First-principles data

Task: estimate the r²SCAN+rVV10 result for polar o-phase ZrO$_{2}$ (Pca2_1) doped with Sc on 6.25% of cation sites, with 1.56% of the O sites vacant for charge compensation and a further 1.56% vacant uncompensated (stress-free, Zr$_{30}$Sc$_{2}$O$_{62}$ SQS supercell, one configuration).
Answer: mean Born dynamical charge of Sc 4.02 e, mean Born dynamical charge of Zr 5.29 e and mean Born dynamical charge of O -2.69 e

Task: estimate the r²SCAN+rVV10 result for charge-compensated Sc-doped tetragonal ZrO$_{2}$ (P42/nmc) with Sc on 18.8% of cation sites and vacancies on 4.69% of O sites (stress-free, Zr$_{26}$Sc$_{6}$O$_{61}$ SQS supercell, one configuration).
Answer: mean Born dynamical charge of Sc 3.93 e, mean Born dynamical charge of Zr 5.35 e and mean Born dynamical charge of O -2.67 e

Q: What does r²SCAN+rVV10 give for polar orthorhombic (Pca21) Hf0.5Zr0.5O2 with Sc on 12.5% of the cation sites and Ta on 12.5% of the cation sites (stress-free, one quasi-random Hf12Zr12Sc4Ta4O64 cell)?
A: The mean Born dynamical charge of Sc is 4.03 e, the mean Born dynamical charge of Hf is 5.27 e, the mean Born dynamical charge of Zr is 5.36 e, the mean Born dynamical charge of Ta is 6.26 e and the mean Born dynamical charge of O is -2.64 e.

Task: estimate the r²SCAN+rVV10 result for Sc/V co-substituted ZrO$_{2}$ (monoclinic, P21/c) with cation fractions of 3.12% and 3.12%, respectively (stress-free, Zr$_{30}$ScVO$_{64}$ SQS supercell, one configuration).
Answer: mean Born dynamical charge of Sc 4.04 e, mean Born dynamical charge of Zr 5.32 e, mean Born dynamical charge of V 5.61 e and mean Born dynamical charge of O -2.65 e

Q: What does r²SCAN+rVV10 give for monoclinic P21/c ZrO$_{2}$ with 6.25% cation-site Sc doping and 1.56% of O sites vacant for charge compensation (on a (111) polar-phase template at 0% epitaxial strain, in its own energetically favored orientation, one Zr$_{30}$Sc$_{2}$O$_{63}$ quasirandom configuration) (remark: the monoclinic phase is strongly distorted)?
A: The mean Born dynamical charge of Sc is 3.94 e, the mean Born dynamical charge of Zr is 5.32 e and the mean Born dynamical charge of O is -2.66 e.

Q: What does r²SCAN+rVV10 give for polar orthorhombic (Pca21) Hf0.5Zr0.5O2 with Sc on 12.5% of the cation sites and compensating vacancies on 3.12% of the O sites (stress-free, one quasi-random Hf14Zr14Sc4O62 cell)?
A: The mean Born dynamical charge of Sc is 3.93 e, the mean Born dynamical charge of Hf is 5.19 e, the mean Born dynamical charge of Zr is 5.29 e and the mean Born dynamical charge of O is -2.62 e.

Q: What does r²SCAN+rVV10 give for Sc/Ta co-substituted HfO$_{2}$ (monoclinic, P21/c) with cation fractions of 6.25% and 6.25%, respectively (stress-free, Hf$_{28}$Sc$_{2}$Ta$_{2}$O$_{64}$ SQS supercell, one configuration)?
A: The mean Born dynamical charge of Sc is 3.97 e, the mean Born dynamical charge of Hf is 5.15 e, the mean Born dynamical charge of Ta is 6.20 e and the mean Born dynamical charge of O is -2.57 e.

Q: What does r²SCAN+rVV10 give for polar orthorhombic (Pca21) Hf0.5Zr0.5O2 with Sc on 3.12% of the cation sites and P on 3.12% of the cation sites (stress-free, one quasi-random Hf15Zr15ScPO64 cell)?
A: The mean Born dynamical charge of Sc is 4.00 e, the mean Born dynamical charge of Hf is 5.23 e, the mean Born dynamical charge of Zr is 5.32 e, the mean Born dynamical charge of P is 4.13 e and the mean Born dynamical charge of O is -2.60 e.

Q: What does r²SCAN+rVV10 give for the polar Pca2₁ phase of Hf$_{0.5}$Zr$_{0.5}$O$_{2}$ with 6.25 cat.% Sc and compensating vacancies on 1.56% of O sites ((001) film, +3% epitaxial strain, one Hf$_{15}$Zr$_{15}$Sc$_{2}$O$_{63}$ SQS supercell)?
A: The mean Born dynamical charge of Sc is 3.92 e, the mean Born dynamical charge of Hf is 5.21 e, the mean Born dynamical charge of Zr is 5.29 e and the mean Born dynamical charge of O is -2.62 e.

Task: estimate the r²SCAN+rVV10 result for the polar Pca2₁ phase of Hf$_{0.5}$Zr$_{0.5}$O$_{2}$ with 18.8 cat.% Sc and compensating vacancies on 4.69% of O sites (stress-free, Hf$_{13}$Zr$_{13}$Sc$_{6}$O$_{61}$ SQS supercell, one configuration) (remark: the polar phase is strongly distorted; a more distorted form of the stress-free polar phase is lower).
Answer: mean Born dynamical charge of Sc 3.94 e, mean Born dynamical charge of Hf 5.15 e, mean Born dynamical charge of Zr 5.27 e and mean Born dynamical charge of O -2.61 e

Q: What does r²SCAN+rVV10 give for Pca2₁ ZrO$_{2}$ with 6.25% Sc on cation sites and 3.12% F on anion sites (stress-free, Zr$_{30}$Sc$_{2}$O$_{62}$F$_{2}$ SQS supercell, one configuration)?
A: The mean Born dynamical charge of Sc is 3.99 e, the mean Born dynamical charge of Zr is 5.35 e, the mean Born dynamical charge of O is -2.67 e and the mean Born dynamical charge of F is -1.54 e.

Q: What does r²SCAN+rVV10 give for polar o-phase ZrO$_{2}$ (Pca2_1) doped with Sc on 6.25% of cation sites, with 1.56% of the O sites vacant for charge compensation and a further 3.12% vacant uncompensated (stress-free, Zr$_{30}$Sc$_{2}$O$_{61}$ SQS supercell, one configuration)?
A: The mean Born dynamical charge of Sc is 4.08 e, the mean Born dynamical charge of Zr is 5.25 e and the mean Born dynamical charge of O is -2.71 e.

Task: estimate the r²SCAN+rVV10 result for monoclinic (P21/c) HfO$_{2}$ where Sc occupies 6.25% of the cation sites and F occupies 3.12% of the anion sites (stress-free, Hf$_{30}$Sc$_{2}$O$_{62}$F$_{2}$ SQS supercell, one configuration).
Answer: mean Born dynamical charge of Sc 3.93 e, mean Born dynamical charge of Hf 5.11 e, mean Born dynamical charge of O -2.55 e and mean Born dynamical charge of F -1.51 e

Q: What does r²SCAN+rVV10 give for Sc/V co-substituted ZrO$_{2}$ (monoclinic, P21/c) with cation fractions of 9.38% and 9.38%, respectively (stress-free, Zr$_{26}$Sc$_{3}$V$_{3}$O$_{64}$ SQS supercell, one configuration)?
A: The mean Born dynamical charge of Sc is 3.97 e, the mean Born dynamical charge of Zr is 5.37 e, the mean Born dynamical charge of V is 5.61 e and the mean Born dynamical charge of O is -2.63 e.

Task: estimate the r²SCAN+rVV10 result for tetragonal (P42/nmc) ZrO2 with Sc on 3.12% of the cation sites and Cl on 1.56% of the anion sites (stress-free, one quasi-random Zr31ScO63Cl cell).
Answer: mean Born dynamical charge of Sc 3.95 e, mean Born dynamical charge of Zr 5.42 e, mean Born dynamical charge of O -2.71 e and mean Born dynamical charge of Cl -1.20 e

Task: estimate the r²SCAN+rVV10 result for polar o-phase Hf$_{0.5}$Zr$_{0.5}$O$_{2}$ (Pca2_1) doped with Sc on 6.25% of cation sites, with 1.56% of the O sites vacant for charge compensation and a further 3.12% vacant uncompensated (stress-free, Hf$_{15}$Zr$_{15}$Sc$_{2}$O$_{61}$ SQS supercell, one configuration).
Answer: mean Born dynamical charge of Sc 4.04 e, mean Born dynamical charge of Hf 5.18 e, mean Born dynamical charge of Zr 5.15 e and mean Born dynamical charge of O -2.67 e

Q: What does r²SCAN+rVV10 give for monoclinic (P21/c) HfO2 with Sc on 6.25% of the cation sites and compensating vacancies on 1.56% of the O sites (clamped to the polar phase's (111) plane at -2% biaxial strain, in its own lowest orientation, one quasi-random Hf30Sc2O63 cell) (remark: the monoclinic phase is strongly distorted)?
A: The mean Born dynamical charge of Sc is 3.93 e, the mean Born dynamical charge of Hf is 5.14 e and the mean Born dynamical charge of O is -2.57 e.

Task: estimate the r²SCAN+rVV10 result for tetragonal (P42/nmc) Hf0.5Zr0.5O2 with Sc on 12.5% of the cation sites and compensating vacancies on 3.12% of the O sites (clamped to the polar phase's (111) plane at +2% biaxial strain, in its own lowest orientation, one quasi-random Hf14Zr14Sc4O62 cell) (remark: the tetragonal cell is distorted, and is tetragonal only on average).
Answer: mean Born dynamical charge of Sc 3.88 e, mean Born dynamical charge of Hf 5.19 e, mean Born dynamical charge of Zr 5.30 e and mean Born dynamical charge of O -2.62 e

Q: What does r²SCAN+rVV10 give for monoclinic P21/c HfO$_{2}$ with 12.5% cation-site Sc doping and 3.12% of O sites vacant for charge compensation (on a (001) polar-phase template at +2% epitaxial strain, in its own energetically favored orientation, one Hf$_{28}$Sc$_{4}$O$_{62}$ quasirandom configuration)?
A: The mean Born dynamical charge of Sc is 3.86 e, the mean Born dynamical charge of Hf is 5.07 e and the mean Born dynamical charge of O is -2.54 e.

Task: estimate the r²SCAN+rVV10 result for polar orthorhombic (Pca21) ZrO2 with Sc on 6.25% of the cation sites and V on 6.25% of the cation sites (stress-free, one quasi-random Zr28Sc2V2O64 cell).
Answer: mean Born dynamical charge of Sc 4.14 e, mean Born dynamical charge of Zr 5.41 e, mean Born dynamical charge of V 5.71 e and mean Born dynamical charge of O -2.68 e

Task: estimate the r²SCAN+rVV10 result for tetragonal (P42/nmc) ZrO2 with Sc on 12.5% of the cation sites and Ta on 12.5% of the cation sites (stress-free, one quasi-random Zr24Sc4Ta4O64 cell).
Answer: mean Born dynamical charge of Sc 4.08 e, mean Born dynamical charge of Zr 5.45 e, mean Born dynamical charge of Ta 6.18 e and mean Born dynamical charge of O -2.68 e